Calculated properties

Compound & Space group & Case & Theory & Remark & Result \\
\hline
monoclinic gallium(III) oxide & - & tin substituting for gallium complexed with fluorine substituting for oxygen, charge 0, on the O site with 3 Ga at 1.84 to 1.94 Å and the Ga site with 6 O at 1.94 to 2.07 Å, atom: F with 2 Ga at 1.90 to 2.02 Å and 2 O at 2.45 to 2.47 Å, part of the defect & r2SCAN & - & F Bader charge q (ground state) -0.81 e \\
adsorbate-free (100) surface of Si$_{0.5}$Ge$_{0.5}$ with p(2×2)-ordered tilted dimers & - & F atom (in F5W; bonded to W; F-W 1.85 Å; one of 3 alike) of reacted WF6 (split into F5W (on Ge and Si) and F (on Si)), coverage 0.82 per nm² & r2SCAN on r2SCAN+rVV10 geometries & one random arrangement of the alloy; other products may be lower; less sure, as electrons probably drifted into a level that the hole pulls down & atoms-in-molecules (AIM) charge on F with the core vacancy present and its charge counted 0.03 e; screening electrons gained by the adsorbate with the core hole (Bader count, which overstates charge transfer) 0.58 \\
adsorbate-free Ir (111) facet & - & F atom (bonded to Ta; 3.1 Å above the adsorbate-free surface's top heavy atom; one of 2 alike) of intact adsorbed TaF5, coverage 0.98 per nm² & r2SCAN on r2SCAN+rVV10 geometries & - & ground-state QTAIM charge of F -0.64 e; atoms-in-molecules (AIM) charge on F with the core vacancy present and its charge counted 0.03 e; screening electrons gained by the adsorbate with the core hole (Bader count, which overstates charge transfer) 0.53 \\
Si(100)-(2×1):F with F–Si–Si–F dimers & - & F atom (in C5H2F6O2; bonded to C; F-C 1.33 Å; one of 3 alike) of reacted hexafluoroacetylacetone (enol) (inserted into a surface Si-Si bond), coverage 0.85 per nm² & r2SCAN on r2SCAN+rVV10 geometries & other products may be lower & ground-state QTAIM charge of F -0.66 e; atoms-in-molecules (AIM) charge on F with the core vacancy present and its charge counted 0.07 e; screening electrons gained by the adsorbate with the core hole (Bader count, which overstates charge transfer) 0.15; initial-state ΔBE(F 1s) range across like atoms (max − min) 0.24 eV \\
bare (111) surface of cubic bixbyite In$_{2}$O$_{3}$ & - & F atom (bonded to 3 In of the surface) of reacted MoF6 (split into F5MoO (with O from the slab, on In) and F (on In)), coverage 0.56 per nm² & r2SCAN on r2SCAN+rVV10 geometries & other products may be lower & ground-state QTAIM charge of F -0.78 e; atoms-in-molecules (AIM) charge on F with the core vacancy present and its charge counted -0.04 e; screening electrons gained by the adsorbate with the core hole (Bader count, which overstates charge transfer) 0.28 \\
(111) surface of TiN with a full NH overlayer where the next nitrogen layer would lie & - & F atom (in F5W; bonded to W) of the adsorbed product of the step N-H* + WF6 → N-WF5* + HF, coverage 1.08 per nm² & r2SCAN on r2SCAN+rVV10 geometries & an idealized termination; the product may have lower forms & ground-state QTAIM charge of F -0.65 e \\
bare InP(110) & - & F atom (in F5W; bonded to W; F-W 1.90 Å; one of 4 alike) of the adsorbed product of the step WF6 → WF5* + F*, coverage 0.68 per nm² & r2SCAN on r2SCAN+rVV10 geometries & the product may have lower forms & ground-state QTAIM charge of F -0.68 e; initial-state ΔBE(F 1s) range across like atoms (max − min) 0.34 eV \\
rhombohedral LAO & - & magnesium substituting for aluminum complexed with fluorine substituting for oxygen, charge 0, atom: F with 1 Al at 1.94 Å, 1 Mg at 2.02 Å and 4 La at 2.59 to 2.91 Å, part of the defect & r2SCAN & - & F Bader charge q (ground state) -0.89 e \\
NiSi & Pnma & F off-centre on a vacant Si site, MnP type structure, 96-site supercell & r2SCAN & - & QTAIM atomic charge q(F) -0.74 e; nearest F–Ni separation 2.02 angstrom; off-centre shift of fluorine relative to its lattice site 0.60 angstrom; coordination number of F 3; relaxation volume ΔV$_{rel}$ 2.2 Å³; minimum eigenvalue of the force-dipole tensor -3.5 eV \\
clean β-Si$_{3}$N$_{4}$(0001) surface & - & F atom (bonded to C, and to Si of the surface) of intact adsorbed octafluorocyclobutane, coverage 0.67 per nm² & r2SCAN on r2SCAN+rVV10 geometries & the surface is metastable, as it has a lower form; at best metastable, as a reacted form is lower & ground-state QTAIM charge of F -0.71 e; atoms-in-molecules (AIM) charge on F with the core vacancy present and its charge counted -0.02 e; screening electrons gained by the adsorbate with the core hole (Bader count, which overstates charge transfer) 0.14 \\
adsorbate-free W (110) facet & - & F atom (bonded to 2 W of the surface; one of 3 alike) of the adsorbed product of the step WF4* → WF3* + F* (earlier: WF6 dissociates at its bond to F, then the fragment gives F to the face), coverage 0.88 per nm² & r2SCAN on r2SCAN+rVV10 geometries & the product may have lower forms & ground-state QTAIM charge of F -0.71 e; atoms-in-molecules (AIM) charge on F with the core vacancy present and its charge counted -0.05 e; screening electrons gained by the adsorbate with the core hole (Bader count, which overstates charge transfer) 0.42; initial-state ΔBE(F 1s) range across like atoms (max − min) 0.25 eV \\
osmium (Os) & #194 & interstitial F at the I2 stacking fault on (0001) & r2SCAN & - & Bader charge of F at the lowest-energy site in the fault -0.72 e; nearest-neighbor distance of F at the most stable fault site 1.995 angstrom; Bader charge of F far from the fault -0.72 e; shortest bond length of F in the bulk-like region away from the fault 1.937 angstrom; relaxation volume far from the fault 13.0 Å³ \\